Calculated properties

Crystal & System & Method & Remark & Result \\
\hline
α-cristobalite SiO₂(101) surface with a single-silanol density of 4.9 nm⁻² & reaction O-Hf(NEtMe)3* + MeNH2 → O-Hf(NHMe)(NEtMe)2* + HNEtMe (co-reactant's ligand exchange; following O-H* + Hf(NEtMe)4 → O-Hf(NEtMe)3* + HNEtMe; the grafted Hf is bonded to one O and one OH of the surface), cell cross-section 1.63 nm² parallel to the surface & r2SCAN+rVV10 & not checked against measurements & adsorption energy prior to reaction, negative for binding -0.83 eV; energy change from the separated reactants to the separated products, at the energetically preferred site found -0.11 eV \\
gas-phase reaction CoBr2 + SiH4 → CoHBr + SiH3Br & - & PBE0-D3(BJ) & not checked against measurements & ΔrH(298 K) 83.8 kJ/mol; reaction entropy at a temperature of 298 K and a pressure of 1 bar 23 J/(mol K) \\
individual H₂S molecule on an unsupported graphene monolayer containing a single-ring six-vacancy cluster with 6 O_C substitutions on its rim & - & RPBE-D3(0) on r2SCAN+rVV10 geometries & r2SCAN+rVV10 missed its lab check on the few such cases measured & E(physisorbed system) − E(clean surface) − E(free adsorbate) -0.240 eV \\
an isolated pair of neutral Ca and Pt atoms & lowest electronic state found, classical scattering by the repulsive part of the potential, Ca striking Pt at rest, by laboratory energy & scalar-relativistic r2SCAN & not checked against measurements & nuclear contribution to the stopping cross section at 121 eV 142 eV Å²; nuclear contribution to the stopping cross section at 362 eV 275 eV Å²; nuclear contribution to the stopping cross section at 1205 eV 518 eV Å²; nuclear contribution to the stopping cross section at 3616 eV 820 eV Å² \\